Simulation summary

HSE06-D3(BJ)//r2SCAN+rVV10 with a ωB97M-V cluster correction gives the etch step (*O)2SiF2 + HF(g) → (*O)SiF3 + *OH (HF breaking the Si-O back bond; once the site has reacted with 1 HF) on amorphous SiO<sub>2</sub> surface with 4.1 fluorine atoms per square nanometer (at the Si that starts bonded to F at 1.56, F at 1.57, O at 1.60 and O at 1.60 Å, whose 1.60 Å bond breaks, 1.45 nm² cell) (remark: r2SCAN+rVV10 missed its lab check on barriers; one patch of a glass that a learned potential made; one site of one small amorphous model; the surface is metastable, as it has a lower form) an activation energy E<sub>a</sub> with respect to the adsorbed reactant state of 1.22 eV, a ΔE<sub>TS</sub> vs. isolated reactants of 0.88 eV, a reverse barrier of 1.26 eV and an effective barrier (largest energy rise from an earlier to a later state along the pathway) of 1.22 eV.
RPBE//r2SCAN+rVV10 gives the reaction Al(CH3)3(g) → Al(CH3)2* + CH3* (dissociative adsorption; Al(CH3)2 goes to the N atom and CH3 to the In atom) at two top atoms that face each other across a trough (bare In and bare N) on clean InN(10-10) (1.61 nm² cell) (remark: r2SCAN+rVV10 missed its lab check on barriers) an energy barrier measured from the adsorbed state of -0.05 eV, an energy of the transition state above the separated reactants of -1.13 eV, a reverse barrier of 0.06 eV and an overall reaction barrier, maximum energy rise from any state to a subsequent state of 0.00 eV.
HSE06-D3(BJ)//r2SCAN+rVV10 predicts that the etch step (*N)2(*NH)SiF + HF(g) + HF(g) → (*N)2SiF2 + *NH2 + HF(g) (HF breaking the Si-N back bond (to *NH), with a second HF as the proton's relay) on amorphous Si<sub>3</sub>N<sub>4</sub> surface terminated with 4.3 NH<sub>2</sub> and 4.3 NH per nm² (at the Si that starts bonded to F at 1.61, N at 1.70, N at 1.78 and N at 1.82 Å, whose 1.70 Å bond breaks, 1.16 nm² cell) (remark: r2SCAN+rVV10 missed its lab check on barriers; a higher saddle may lie on the way; a proton is already shared or passed in the adsorbed state; its edge-sharing tetrahedra may be unusually reactive; one patch of a glass that a learned potential made; one site of one small amorphous model; the path runs on past a lower adduct; the saddle covers only a later part of the step; the surface is metastable, as it has a lower form) has an activation energy E<sub>a</sub> with respect to the adsorbed reactant state of 2.43 eV and an overall energy barrier (largest increase from any state to a subsequent one, including desorption) of 2.96 eV.
RPBE//r2SCAN+rVV10 predicts that the reaction S-H* + SiH3(NiPr2) → S-SiH3* + HNiPr2 (first ligand exchange) on Ge(100)-(2×1), with one SH and one H on each dimer, and every SH on the same side of the row (1.28 nm² cell) (remark: r2SCAN+rVV10 missed its lab check on barriers) has an energy barrier measured from the adsorbed state of 0.68 eV, an energy of the transition state above the separated reactants of 1.03 eV, a reverse reaction barrier relative to the adsorbed product state of 0.77 eV and an overall energy barrier including desorption (largest rise from any state to a later one) of 1.03 eV.
HSE06-D3(BJ)//r2SCAN+rVV10 predicts that the etch step (*Si)2(*SiBr)SiBr + MeOH(g) → (*Si)2(*SiBr)Si(OCH3) + HBr(g) (MeOH replacing Br) on Si(100)-(2×1), with one Br on each dimer atom (1.18 nm² cell) (remark: r2SCAN+rVV10 missed its lab check on barriers) has an activation energy E<sub>a</sub> with respect to the adsorbed reactant state of 0.94 eV, a ΔE<sub>TS</sub> vs. isolated reactants of 0.72 eV, an activation energy of the reverse reaction starting from the adsorbed products of 0.71 eV and an overall energy barrier (largest increase from any state to a subsequent one, including desorption) of 0.94 eV.
RPBE//r2SCAN+rVV10 gives the etch step HF(g) → F (on 1 Mo) + H (on 1 N) (HF splitting its H-F bond, starting over Mo and N) on bare β-Mo2N(001) (1.44 nm² cell) (remark: not checked against measurements; its electronic state is in doubt; r2SCAN+rVV10's magnetism here may be an artefact; the surface is metastable, as it has a lower form) an energy barrier from the adsorbed state of 0.13 eV, a ΔE<sub>TS</sub> (relative to the separated reactants) of 0.07 eV and a reverse barrier of 0.83 eV.
rev-vdW-DF2//r2SCAN+rVV10 gives the reaction N-TiI3* + NH3 → N-TiI2(NH2)* + HI (co-reactant's ligand exchange; following N-H* + TiI4 → N-TiI3* + HI; the grafted Ti is bonded to one N and two NH of the surface) on TiN(111), with a full layer of NH in the places of the next N (0.93 nm² cell) (remark: r2SCAN+rVV10 missed its lab check on barriers; a higher saddle may lie on the way; the reference surface isn't in its lowest form) an energy barrier measured from the adsorbed state of 1.79 eV, an energy of the transition state above the separated reactants of 1.06 eV, a reverse barrier from an intermediate of 0.27 eV and an overall energy barrier including desorption (largest rise from any state to a later one) of 1.94 eV.
HSE06-D3(BJ)//r2SCAN+rVV10 gives the etch step (*Ge)GeCl3 + H(g) → *Ge• + GeHCl3(g) (H• breaking the last Ge-Ge back bond; once the site has reacted with 2 Cl2) on chlorine-passivated Si<sub>0.5</sub>Ge<sub>0.5</sub>(100)-2×1 surface with a single Cl bonded to every dimer atom (at a site with one Ge that starts bonded to Cl at 2.17, Cl at 2.17, Cl at 2.19 and Ge at 2.57 Å, whose 2.57 Å bond breaks, 1.22 nm² cell) (remark: this method missed its lab check on barriers; a lower path may exist; includes the strain of a crowded layer; one random arrangement of the alloy; semilocal DFT tends to lower or remove radicals' barriers) an activation energy E<sub>a</sub> with respect to the adsorbed reactant state of 0.35 eV, a ΔE<sub>TS</sub> vs. isolated reactants of 0.32 eV and an overall energy barrier (largest increase from any state to a subsequent one, including desorption) of 0.42 eV.
rev-vdW-DF2//r2SCAN+rVV10 predicts that the etch step CF4(g) → CF3 (on 1 O and 1 Sr) + F (on 4 Sr and 1 Ti), with the surface's Ti-O, Sr-O and Sr-O parted (CF4 breaking its C-F bond) on bare tetragonal SrTiO3(001), SrO-ended (1.21 nm² cell) (remark: not checked against measurements) has an energy barrier from the adsorbed state of 1.44 eV, a ΔE<sub>TS</sub> (relative to the separated reactants) of 1.23 eV, a reverse barrier of 4.41 eV and an overall activation energy, taken as the largest climb from any state to a later one of 1.44 eV.
rev-vdW-DF2//r2SCAN+rVV10 predicts that the ligand transfer F* + Al(C2H5)3 → C2H5* + AlF(C2H5)2, which hands C2H5 to a top Al atom (originally bonded to 5 F) on α-AlF<sub>3</sub>(01-12), five-coordinated site (1.92 nm² cell) (remark: r2SCAN+rVV10 missed its lab check on barriers; a higher saddle may lie on the way; a lower path may exist) has an energy barrier from the adsorbed state of 0.79 eV, a ΔE<sub>TS</sub> (relative to the separated reactants) of -1.11 eV and a reverse barrier from an intermediate of 0.18 eV.
ωB97M-V//r2SCAN+rVV10 predicts that the reaction C2H2(g) → C2H2* (addition to dangling bonds; one C atom bonds to each site) at two top atoms that face each other across a trough (bare C and bare C) on otherwise H-terminated diamond (110) surface (1.07 nm² cell) (remark: r2SCAN+rVV10 missed its lab check on barriers) has an energy barrier measured from the adsorbed state of 0.59 eV, an energy of the transition state above the separated reactants of 0.31 eV, a reverse barrier of 5.35 eV and an overall reaction barrier, maximum energy rise from any state to a subsequent state of 0.59 eV.
r2SCAN+rVV10 gives the ligand transfer F* + Zn(CH3)2 → CH3* + ZnF(CH3), which hands CH3 to a top Zr atom (originally bonded to 6 F) on β-ZrF4(-111) (1.80 nm² cell) (remark: this method missed its lab check on barriers) an energy barrier from the adsorbed state of 0.63 eV, a ΔE<sub>TS</sub> (relative to the separated reactants) of 0.09 eV, an activation energy of the reverse reaction, measured from the adsorbed products of 0.05 eV and an overall barrier including desorption (largest rise from any state to a later one) of 1.87 eV.
r2SCAN+rVV10 gives the reaction Cl* + AlMe2* → AlMe2Cl (ligand's removal by a reducing agent's fragment; following AlMe2Cl → AlMe2* + Cl*; the grafted Al is bonded to four W of the surface) on bare W(110) (1.13 nm² cell) (remark: not checked against measurements; the starting surface has a lower form) an activation energy of 0.45 eV and an overall energy barrier including desorption (largest rise from any state to a later one) of 2.79 eV.
ωB97M-V//r2SCAN+rVV10 gives the reaction Te(C2H5)2(g) → TeC2H5* + C2H5* (dissociative adsorption; TeC2H5 goes to the Ga atom and C2H5 to the As atom) at two bonded surface atoms (bare Ga and bare As) on clean GaAs(110) (1.35 nm² cell) (remark: r2SCAN+rVV10 missed its lab check on barriers) an energy barrier measured from the adsorbed state of 2.30 eV, an energy of the transition state above the separated reactants of 0.89 eV and a reverse barrier of 2.54 eV.
HSE06-D3(BJ)//r2SCAN+rVV10 gives the ligand transfer F* + MoO2Cl2 → Cl* + MoO2FCl, which hands Cl to a top Zn atom (originally bonded to 4 F and 1 O) on F-terminated wurtzite ZnO(10-10) with 11.9 F/nm² (1.34 nm² cell) (remark: r2SCAN+rVV10 missed its lab check on barriers; a lower path may exist; other bonds change too; the surface is metastable, as it has a lower form) an energy barrier from the adsorbed state of 0.42 eV, a ΔE<sub>TS</sub> (relative to the separated reactants) of -0.50 eV and an activation energy of the reverse reaction, measured from the adsorbed products of 0.01 eV.
ωB97M-V//r2SCAN+rVV10 gives the etch step COF2(g) → COF (on 1 As) + F (on 1 In) (COF2 breaking its C-F bond) on bare (110) facet of InAs (1.57 nm² cell) (remark: not checked against measurements; a higher saddle may lie on the way; the path starts from an adduct; the saddle covers only a later part of the step) an energy barrier from the adsorbed state of 0.72 eV, a ΔE<sub>TS</sub> (relative to the separated reactants) of 0.21 eV and an overall activation energy, taken as the largest climb from any state to a later one of 0.72 eV.
r2SCAN+rVV10 gives the reaction GaCH3(g) + H* → GaH(CH3)* (insertion in a surface bond) at a surface Sn atom next to Ge on H-terminated Ge(001)-(2×1) (2.56 nm² cell) (remark: not checked against measurements) an energy barrier measured from the adsorbed state of 0.24 eV, an energy of the transition state above the separated reactants of -0.27 eV and a reverse barrier of 1.40 eV.
r2SCAN+rVV10 predicts that the ligand transfer O* + SiF4 → O-SiF3* + F*, which hands F to a top In atom (originally bonded to 5 O) on bare bixbyite In2O3(111) (1.78 nm² cell) (remark: not checked against measurements; a higher saddle may lie on the way; the ligand ends on another atom; the saddle covers only a later part of the step) has an energy barrier from the adsorbed state of 0.53 eV and a ΔE<sub>TS</sub> (relative to the separated reactants) of -0.83 eV.
rev-vdW-DF2//r2SCAN+rVV10 gives the reaction O-Ti(OtBu)3* + H2O → O-Ti(OH)(OtBu)2* + tBuOH (co-reactant's ligand exchange; following O-H* + Ti(OtBu)4 → O-Ti(OtBu)3* + tBuOH; the grafted Ti is bonded to one O and one OH of the surface) on hydroxylated anatase TiO<sub>2</sub>(001) with 4.7×10¹⁴ cm⁻² terminal OH groups (1.28 nm² cell) (remark: r2SCAN+rVV10 missed its lab check on barriers) an energy barrier measured from the adsorbed state of 0.46 eV, an energy of the transition state above the separated reactants of -0.15 eV and a reverse reaction barrier relative to the adsorbed product state of 0.00 eV.
rev-vdW-DF2//r2SCAN+rVV10 predicts that the etch step COF2(g) → COF (on 1 Al and 1 O) + F (on 1 Al), with the surface's O-Al parted (COF2 breaking its C-F bond) on amorphous Al<sub>2</sub>O<sub>3</sub> with no adsorbates or capping groups (1.11 nm² cell) (remark: not checked against measurements; one patch of a glass that a learned potential made; the path starts from an adduct; the saddle covers only a later part of the step) has an activation energy E<sub>a</sub> with respect to the adsorbed reactant state of 0.02 eV and a ΔE<sub>TS</sub> vs. isolated reactants of -1.49 eV.
r2SCAN+rVV10 gives the ligand transfer F* + TiCl4 → Cl* + TiFCl3, which hands Cl to a top Hf atom (originally bonded to 5 F and 3 O; already with 2 Cl in place of as many F; already 2.8 Å from its original site) on fluorinated m-HfO<sub>2</sub>(-111), F areal density 18.3 × 10¹⁴ cm⁻² (1.31 nm² cell) (remark: this method missed its lab check on barriers; a higher saddle may lie on the way; a ligand has nearly transferred in the adsorbed state; a lower path may exist; the barrier may be largely the molecule's release from another site; the starting surface has a lower form; the surface is metastable, as it has a lower form) an energy barrier from the adsorbed state of 1.54 eV.
r2SCAN+rVV10 predicts that the ligand transfer F* + AlCl(CH3)2 → Cl* + AlF(CH3)2, which hands Cl to a top La atom (originally bonded to 9 F; already with 2 Cl in place of as many F) on LaF<sub>3</sub>(0001) (1.33 nm² cell) (remark: this method missed its lab check on barriers; a higher saddle may lie on the way; a lower path may exist; the saddle may be that of another motion) has an energy barrier from the adsorbed state of 0.61 eV, a ΔE<sub>TS</sub> (relative to the separated reactants) of -1.28 eV and an activation energy of the reverse reaction, measured from the adsorbed products of 1.06 eV.
HSE06-D3(BJ)//r2SCAN+rVV10 gives the ligand transfer F* + AlCl(CH3)2 → CH3* + AlFCl(CH3), which hands CH3 to a top Mg atom (originally bonded to 5 F; already with 1 CH3 in place of as many F) on MgF<sub>2</sub>(110) (1.58 nm² cell) (remark: r2SCAN+rVV10 missed its lab check on barriers; no saddle was found; the ligand ends on another atom) an energy barrier from the adsorbed state of 3.02 eV.
HSE06-D3(BJ)//r2SCAN+rVV10 gives the reaction O-H* + SiH3(NiPr2) → O-SiH3* + HNiPr2 (first ligand exchange) on hydroxylated monoclinic ZrO2(001), with 7.5 bridging OH per nm² (1.07 nm² cell) (remark: r2SCAN+rVV10 missed its lab check on barriers; other bonds change too; the saddle may be that of another motion) an E<sub>act</sub>, referenced to an intermediate of 0.25 eV, a ΔE<sub>TS</sub> (vs. separated reactants) of -0.80 eV, a reverse barrier height measured from the adsorbed product state of 0.94 eV and an overall energy barrier including desorption (largest rise from any state to a subsequent one) of 0.87 eV.
r2SCAN+rVV10 gives the reaction Ge-Ge + H2 → Ge-H + H-Ge of one molecule with one Ge-Ge bond in GeSe in the amorphous state (at one 2.55 Å bond picked as typical, with the attacked Ge bonded to 2 Se and 2 Ge, and the leaving Ge to 3 Se and 1 Ge at angles of 105°, 115° and 132° to the bond) (remark: barely checked against measurements; a learned potential made the glass; other bonds change too; probably about 0.2 eV too low, to judge by coupled cluster on molecules; a higher saddle may lie on the way) an activation barrier ΔE‡ referenced to the molecule's most stable precursor state at the bond of 1.10 eV.
HSE06-D3(BJ)//r2SCAN+rVV10 gives the reaction SiH2Cl2(g) → SiHCl2* + H* (dissociative adsorption) at the two atoms of one dimer (bare Si and bare Si) on clean Si(001)-2×1 with a single As atom immediately beneath the site (2.36 nm² cell) (remark: r2SCAN+rVV10 missed its lab check on barriers; its electronic state is in doubt) an energy barrier measured from the adsorbed state of 0.50 eV and an overall reaction barrier, maximum energy rise from any state to a subsequent state of 0.50 eV.
PBE0-D3(BJ) on r2SCAN+rVV10 geometries predicts that the reaction W-O + H2S → W-SH + H-O of one molecule with one W-O bond in WO<sub>3</sub> in the amorphous state (at one 1.7 Å bond picked for a low transition state, with the attacked W bonded to 4 O, and the leaving O to 1 W) (remark: barely checked against measurements; a learned potential made the glass; other bonds change too; its cells are open ones, with large voids; probably about 0.2 eV too low, to judge by coupled cluster on molecules; the search is unsure in glasses with a metal; includes the molecule's move from another atom, where it may react more easily; the attacked bond doesn't fully break) has an activation barrier ΔE‡ referenced to the molecule's most stable precursor state at the bond of 0.59 eV.
rev-vdW-DF2//r2SCAN+rVV10 predicts that the reaction F* + BF2* → BF3 (ligand's removal by a reducing agent's fragment; following BF3 → BF2* + F*; the grafted B is bonded to two Cu of the surface) on pristine Cu(111) surface (0.88 nm² cell) (remark: not checked against measurements) has an activation energy of 0.21 eV and a reverse reaction barrier relative to the adsorbed product state of 1.57 eV.